First-principles data

HSE predicts that Pb2BiInS5 in Cmc21 (on the lattice of Ba2BiInS5) has a theoretical direct gap E$_{g}$,dir of 2.200 eV.